DFT results

* silicon (100)-(2×1) surface with one OH group and one hydrogen atom per dimer and the groups lined up on one side of the row, band of the rock of CH3 bonded to Si (mixed with the antisymmetric Si-C stretch of CH3 bonded to Si; the 3rd highest in wavenumber of 3 such; 3 modes per cell) at the reacting site after the step O-H* + SiMe3(NMe2) → O-SiMe3* + HNMe2, 1.2 nm² per periodic cell: r2SCAN+rVV10 (remark: the product may have lower forms) ω_harm (intensity-weighted mean) 683 cm-1, harmonic wavenumber with deuterium substituted for hydrogen 542 cm-1
* gaseous Se(OH)⁺, triplet, cation of: hydroxoselenium: ωB97X-D3(BJ) harmonic vibrational frequency of mode 1 of 3 (ascending order) 830 cm-1, harmonic vibrational frequency of mode 2 of 3 (ascending order) 933 cm-1, harmonic vibrational frequency of mode 3 of 3 (ascending order) 3667 cm-1
* α-cristobalite SiO2(101) with a single-silanol density of 4.9 nm⁻², band of the Hf-H stretch of HfH bonded to five C, N and O (one mode per cell) at the reacting site after the step O-Hf(C5H5)(NMe2)2* → O-HfH(C5H5)(NMe2)* + MeN=CH2 (earlier: HfCp(NMe2)3 binds at O-H and loses NMe2 as HNMe2), 1.6 nm² per periodic cell: r2SCAN+rVV10 (remark: such values missed their lab check in r2SCAN+rVV10; the product may have lower forms) ω_harm 1558 cm-1, Morse-estimated fundamental ν_01 1512 cm-1, harmonic wavenumber with deuterium substituted for hydrogen 1113 cm-1
* 4H-SiC(0001) surface with each topmost Si atom terminated by one OH group, band of the antisymmetric Si-O stretch of O bonded to two Si (one mode per cell) at the reacting site after the step O-H* + SiMe3(NMe2) → O-SiMe3* + HNMe2, 1.0 nm² per periodic cell: PBEsol (remark: an idealized termination; the product may have lower forms) ω_harm 1021 cm-1
* Ge(100)-(2×1) with the dangling bond of each dimer atom saturated by H, band of the rock of CH3 bonded to C (mixed with the rock of CH3 bonded to N; the highest in wavenumber of 4 such; 3 modes per cell) at the reacting site after the step Ge-H* + Hf(NEtMe)4 → Ge-Hf(NEtMe)3* + HNEtMe, 1.3 nm² per periodic cell: PBEsol (remark: the product may have lower forms) ω_harm (intensity-weighted mean) 1050 cm-1
* ZnO, C_O, charge -1, Cs symmetry, local vibrational mode: the highest of 3, mainly a stretch of Zn-C: RPBE at r2SCAN's lattice (remark: its lab check passed, but had no case like this) harmonic vibrational wavenumber 648 cm-1
* AlN(10-10), with one NH2 on each top Al and one H on each top N, band of the antisymmetric N-H stretch of weakly hydrogen-bonded NH2 bonded to Al (6 modes per cell) at the reacting site before the step N-H* + HfCl4 → N-HfCl3* + HCl, 0.9 nm² cell: HSE06-D3(BJ) ω_harm (intensity-weighted mean) 3605 cm-1
* adsorbate-free Ru(0001), band of the C-H stretch of CH bonded to two C and Ru (the lower in wavenumber of 2 such; 2 modes per cell) at the reacting site after the step aniline → NHPh* + H* (aniline dissociates at a bond to H), 1.0 nm² per periodic cell: r2SCAN+rVV10 (remark: such values missed their lab check in r2SCAN+rVV10; the product may have lower forms) ω_harm (intensity-weighted mean) 3065 cm-1, Morse-estimated fundamental ν_01 2930 cm-1, harmonic wavenumber with deuterium substituted for hydrogen 2260 cm-1
* gaseous RuO(OH)⁺, singlet, cation of: hydroxooxoruthenium: ωB97X-D3(BJ) harmonic vibrational frequency of mode 1 of 6 (ascending order) 123 cm-1, harmonic vibrational frequency of mode 2 of 6 (ascending order) 610 cm-1, harmonic vibrational frequency of mode 3 of 6 (ascending order) 643 cm-1, harmonic vibrational frequency of mode 4 of 6 (ascending order) 860 cm-1, harmonic vibrational frequency of mode 5 of 6 (ascending order) 1218 cm-1, harmonic vibrational frequency of mode 6 of 6 (ascending order) 3810 cm-1
* adsorbate-free Mo(110), band of the wag of NH2 bonded to two Mo (one mode per cell) at the reacting site after the step NH3 → NH2* + H* (NH3 dissociates at a bond to H), 1.1 nm² per periodic cell: PBEsol (remark: such values missed their lab check in r2SCAN+rVV10; the product may have lower forms) ω_harm 687 cm-1
* zircon-type HfSiO4, H_i, charge -1, C2h symmetry, local vibrational mode: the highest of 2: RPBE at r2SCAN's lattice (remark: rough, as the stretch pulls hard on its neighbours) harmonic vibrational wavenumber 2189 cm-1
* β-phase Si3N4 (0001) surface with areal densities of 6.0 NH2/nm² and 6.0 NH/nm², band of the wag of NH2 bonded to Hf and Si (one mode per cell) at the reacting site after the step N-H* + Hf(NMe2)4 → N-Hf(NMe2)3* + HNMe2, 1.5 nm² per periodic cell: r2SCAN+rVV10 (remark: such values missed their lab check in r2SCAN+rVV10; the product may have lower forms) ω_harm 835 cm-1
* gaseous La(NH2)⁺, doublet, cation of: amidolanthanum: ωB97X-D3(BJ) harmonic vibrational frequency of mode 1 of 6 (ascending order) 346 cm-1, harmonic vibrational frequency of mode 2 of 6 (ascending order) 578 cm-1, harmonic vibrational frequency of mode 3 of 6 (ascending order) 580 cm-1, harmonic vibrational frequency of mode 4 of 6 (ascending order) 1532 cm-1, harmonic vibrational frequency of mode 5 of 6 (ascending order) 3517 cm-1, harmonic vibrational frequency of mode 6 of 6 (ascending order) 3604 cm-1
* hydroxylated α-Al2O3(0001) surface with 15.3 bridging OH groups per nm², band of the O-H stretch of weakly hydrogen-bonded OH bonded to two Al (3 modes per cell) at the reacting site before the step O-H* + O-HfCl3* → (O)2HfCl2* + HCl (earlier: HfCl4 binds at O-H and loses Cl as HCl), 1.4 nm² per periodic cell: rev-vdW-DF2 (remark: such values missed their lab check in r2SCAN+rVV10) ω_harm (intensity-weighted mean) 3572 cm-1
* hydroxylated monoclinic HfO2(-111), with 2.3 terminal OH and 2.3 bridging OH per nm², band of the torsion of OH bonded to Hf (mixed with the bend of OH bonded to Hf; the higher in wavenumber of 2 such; one mode per cell) at the reacting site after the step O-H* + HfI4 → O-HfI3* + HI, 1.3 nm² cell: r2SCAN+rVV10 (remark: such values missed their lab check in r2SCAN+rVV10; the product may have lower forms) ω_harm 539 cm-1
* zinc-blende SiGe (F-43m), interstitial H next to interstitial H, an ordered alloy, charge 0, C2v symmetry, local vibrational mode: the 2nd highest of 4, mainly a rattling of the whole H2 molecule: RPBE at r2SCAN's lattice ω_harm (64-site cell, 1 k-point) 720 cm-1
* GaN, F_i-H_i complex, charge 0, Cs symmetry, local vibrational mode: the 8th highest of 8, mainly a stretch of Ga-F, in a phonon gap: r²SCAN (remark: its lab check passed, but had no case like this) harmonic vibrational wavenumber 417 cm-1
* MgO, H_i, charge +1, C3v symmetry, local vibrational mode: the highest of 2, mainly a stretch of O-H: HSE06 at r2SCAN's lattice harmonic vibrational wavenumber 3558 cm-1
* CdTe, As_Te-H_i complex, charge 0, C3v symmetry, local vibrational mode: the 2nd highest of 3, a bend or wag of H across its bond to As, 2-fold degenerate: PBEsol at r2SCAN's lattice ω_harm (64-site cell, 1 k-point) 442 cm-1